DFT results

## monoclinic Ga₂O₃, chlorine incorporated on the oxygen sublattice paired with magnesium incorporated on the gallium sublattice, charge +1, spin 1/2, on the O site with 3 Ga at a mean 1.91 Å and the Ga site with 6 O at a mean 2.00 Å, about C1 symmetry, nucleus: O with 2 Ga at 1.82 Å and 1 Mg at 1.95 Å, 2.82 Å from the atom with the most spin
PBEsol on HSE06 geometries results
¹⁷O A_iso: -6.37 MHz
axial component of the ¹⁷O hyperfine tensor, (A∥ − A_iso)/2: -13.8 MHz
e²qQ/h for ¹⁷O: 4.25 MHz
integrated spin magnetization in the atom's Voronoi volume: 0.089 electrons

## baddeleyite-type HfO₂, aluminum incorporated on the hafnium sublattice paired with aluminum incorporated on the hafnium sublattice, charge -1, spin 1/2, about C1 symmetry, nucleus: O with 1 Al at 1.92 Å and 1 Hf at 2.18 Å, with the most spin
HSE06 hybrid DFT results
remark: this charge is never the stable one
¹⁷O A_iso: -59.7 MHz
axial component of the ¹⁷O hyperfine tensor, (A∥ − A_iso)/2: -115 MHz
e²qQ/h for ¹⁷O: -12.8 MHz
EFG asymmetry parameter η: 0.49
integrated spin magnetization in the atom's Voronoi volume: 0.752 electrons
atomic s spin population ρ_s (PAW sphere): 0.013 electrons

## baddeleyite (ZrO₂), nitrogen incorporated on the oxygen sublattice paired with nitrogen incorporated on the oxygen sublattice, charge +1, spin 1/2, on the O site with 3 Zr at a mean 2.09 Å and the O site with 3 Zr at a mean 2.09 Å, about C1 symmetry, nucleus: O with 4 Zr at 2.16 to 2.28 Å, 5.09 Å from the atom with the most spin
HSE06 hybrid DFT results
¹⁷O A_iso: -5.62 MHz
axial component of the ¹⁷O hyperfine tensor, (A∥ − A_iso)/2: -1.12 MHz
e²qQ/h for ¹⁷O: -0.88 MHz
EFG asymmetry parameter η: 0.13
integrated spin magnetization in the atom's Voronoi volume: 0.007 electrons
atomic s spin population ρ_s (PAW sphere): 0.001 electrons

## periclase (MgO), nitrogen incorporated on the oxygen sublattice paired with a missing magnesium atom, charge 0, spin 1/2, about Cs symmetry, nucleus: O with 5 Mg at 1.99 to 2.06 Å, 2.99 Å from the atom with the most spin
r2SCAN on HSE06 geometries results
remark: this charge is never the stable one; in a test radical the isotropic part was over 25% off the all-electron value
¹⁷O A_iso: -10.4 MHz
axial component of the ¹⁷O hyperfine tensor, (A∥ − A_iso)/2: -4.90 MHz